Within PBEsol, a neutral aluminum vacancy defect in LaAl2Si2 (I4/mmm, No. 139) (45-atom cell, chemical potentials of the pure elements) (remark: doubtful) is found to have a defect formation energy of 0.12 eV.
A neutral aluminum vacancy defect (next to 4 Al, 4 Pt and 4 Ti) in Ti2PtAl3 (Cmmm, No. 65) (36-atom cell, chemical potentials of the pure elements) was studied in HSE06 (remark: doubtful: it includes the strain energy of another functional's geometry), where its defect formation energy equals 2.33 eV.
Within PET-OMat-S (machine-learned potential), a neutral niobium vacancy defect (site 2 of 5) in TaNb5As3P3 (Imm2, No. 44) (48-atom cell, chemical potentials of the pure elements) is found to have a defect formation energy of 3.32 eV.
Neutral antisite hafnium on the tantalum sublattice in HfTa2Nb3N6 (P-6m2, No. 187) (48-atom cell, chemical potentials of the pure elements) was studied in GAM (remark: doubtful: it includes the strain energy of another functional's geometry), where its defect formation energy equals -1.07 eV.
Within HSE06, a neutral platinum vacancy defect in IrPtGe2 (P2_1/m, No. 11) (32-atom cell, chemical potentials of the pure elements) (remark: doubtful: it includes the strain energy of another functional's geometry) is found to have a defect formation energy of 2.22 eV.
Within PBEsol, a neutral oxygen vacancy defect (next to 2 Ni and 1 Te) in Ag3Ni3TeO8 (C2/m, No. 12) (30-atom cell, chemical potentials of the pure elements) (remark: doubtful) is found to have a defect formation energy of 1.58 eV.
Within LDA, a neutral H interstitial in AgBiW2O8 (I-4) (24-atom cell, from the pure elements) (remark: doubtful: it includes the strain energy of another functional's geometry) is found to have a defect formation energy of 0.84 eV.
A neutral Au-on-In antisite (site 5 of 6) in AgIn6Au5Sn3 (P1) (30-atom cell, from the pure elements) was studied in HSE06 (remark: doubtful: it includes the strain energy of another functional's geometry), where its defect formation energy equals 0.62 eV.
A neutral carbon vacancy defect in Zr3NbC2N2 (P-6m2, No. 187) (32-atom cell, chemical potentials of the pure elements) was studied in r²SCAN-L (remark: doubtful: it includes the strain energy of another functional's geometry), where its defect formation energy equals 0.96 eV.
Neutral antisite indium on the aluminum sublattice (site 3 of 3) in InGaAl3Sb5 (Imm2, No. 44) (50-atom cell, chemical potentials of the pure elements) was studied in TM (remark: doubtful: it includes the strain energy of another functional's geometry), where its defect formation energy equals 0.00 eV.
A neutral sodium vacancy defect (site 1 of 2) in Na2SrSnCl6 (R3, No. 146) (30-atom cell, chemical potentials of the pure elements) was studied in r²SCAN+rVV10 (remark: doubtful: it includes the strain energy of another functional's geometry), where its defect formation energy equals 3.80 eV.
A neutral Te interstitial in BaTe (Pm-3m) (32-atom cell, Ba-rich) was studied in r²SCAN, where its defect formation energy equals 4.77 eV.
Neutral antisite iridium on the titanium sublattice in Ti3Nb3Ir2 (R32, No. 155) (32-atom cell, chemical potentials of the pure elements) was studied in PET-OMat-S (machine-learned potential), where its defect formation energy equals 0.03 eV.
Within MACE-MPA-0 (machine-learned potential), a neutral silicon vacancy defect (3-fold site) in CaLa2Cu4Si4 (Immm, No. 71) (33-atom cell, chemical potentials of the pure elements) is found to have a defect formation energy of 2.17 eV.
A neutral iron vacancy defect (next to 1 Co and 5 Fe) in Nb3Fe7CoAl (P3m1, No. 156) (36-atom cell, chemical potentials of the pure elements) was studied in r²SCAN (remark: not the ground state), where its defect formation energy equals 2.27 eV.
Within LDA, a neutral Ge vacancy (site 3 of 4) in Ge4Bi3InTe10 (Pm) (36-atom cell, from the pure elements) is found to have a defect formation energy of 1.08 eV.
A neutral Zr vacancy (17-fold site) in Zr5BSn3 (P63/mcm) (36-atom cell, from the pure elements) was studied in WC (remark: doubtful: it includes the strain energy of another functional's geometry), where its defect formation energy equals 4.66 eV.
A neutral Rh-on-Mo antisite in Mo2RhPt (P4/mmm) (32-atom cell, from the pure elements) was studied in PBEsol, where its defect formation energy equals 0.26 eV.
Within SevenNet-0 (machine-learned potential), neutral antisite copper on the manganese sublattice in LiCu3MnS4 (P-43m, No. 215) (36-atom cell, chemical potentials of the pure elements) is found to have a defect formation energy of 1.54 eV.
Within PET-OMat-S (machine-learned potential), a neutral Br vacancy (4-fold site) in KBr3 (R-3m) (32-atom cell, Br-rich) is found to have a defect formation energy of 1.36 eV.
Within OFR2, a neutral Ti interstitial in HfTi4N4 (I4/m) (36-atom cell, from the pure elements) (remark: doubtful: it includes the strain energy of another functional's geometry) is found to have a defect formation energy of 6.63 eV.
A neutral Te vacancy (site 3 of 3) in Hf2TiSe3Te3 (P3m1) (36-atom cell, from the pure elements) was studied in LDA (remark: doubtful: it includes the strain energy of another functional's geometry), where its defect formation energy equals 2.78 eV.
A neutral tantalum vacancy defect (site 2 of 2) in ordered Ta0.75Nb0.25Co3 (P-6m2, No. 187) (48-atom cell, chemical potentials of the pure elements) was studied in r²SCAN (remark: doubtful: it includes the strain energy of another functional's geometry), where its defect formation energy equals 2.11 eV.
Within LDA, neutral nitrogen in an interstitial position in ZrBi (P2_13, No. 198) (supercell size: 32 atoms, chemical potential limit: Zr-rich) (remark: doubtful: it includes the strain energy of another functional's geometry) is found to have a defect formation energy of -1.77 eV.
A neutral Ba vacancy (site 2 of 2) in Ba2AuSi (R3m) (28-atom cell, from the pure elements) was studied in r²SCAN+SOC (remark: doubtful: it includes the strain energy of another functional's geometry), where its defect formation energy equals 2.17 eV.
Neutral antisite gallium on the antimony sublattice (site 3 of 4) in Ga3Al3As2Sb4 (Pm, No. 6) (24-atom cell, chemical potentials of the pure elements) was studied in PBEsol+D3(BJ) (remark: doubtful: it includes the strain energy of another functional's geometry), where its defect formation energy equals 1.64 eV.
A neutral strontium vacancy defect in Sr6Ga5N (R-3c, No. 167) (24-atom cell, chemical potentials of the pure elements) was studied in LDA (remark: doubtful: it includes the strain energy of another functional's geometry), where its defect formation energy equals 1.97 eV.
Within HSE06, neutral antisite silicon on the tin sublattice (site 4 of 6) in ordered Sn0.6Ge0.1Si0.3 (P1, No. 1) (30-atom cell, chemical potentials of the pure elements) (remark: doubtful: it includes the strain energy of another functional's geometry) is found to have a defect formation energy of -0.05 eV.
A neutral oxygen vacancy defect (6-fold site) in Ba2LaNbO6 (I4/m, No. 87) (40-atom cell, chemical potentials of the pure elements) was studied in MS0 (remark: doubtful: it includes the strain energy of another functional's geometry), where its defect formation energy equals 6.69 eV.
Within PET-OMAD-S (machine-learned potential), a neutral Se vacancy (site 4 of 4) in Ge8S3Se4Te (Pm) (32-atom cell, from the pure elements) (remark: doubtful: it includes the strain energy of another functional's geometry) is found to have a defect formation energy of 2.31 eV.
Within PET-OMAD-S (machine-learned potential), a neutral platinum vacancy defect (next to 4 Cu and 8 Pt) in Pt6CuIn (P4/mmm, No. 123) (32-atom cell, chemical potentials of the pure elements) is found to have a defect formation energy of 1.72 eV.
Within r²SCAN+D3(BJ), a neutral fluorine vacancy defect (site 1 of 3) in PtInF6 (P-1, No. 2) (32-atom cell, chemical potentials of the pure elements) is found to have a defect formation energy of 2.66 eV.